r2SCAN gives a Ga$_{\mathrm{In}}$ center in Ni$_{3}$InSn$_{2}$ (P6/mmm) (substitution level 1/6) a D(E) averaged from about 0.4 eV below to about 0.4 eV above E$_{F}$ of 0.413 states/eV per atom.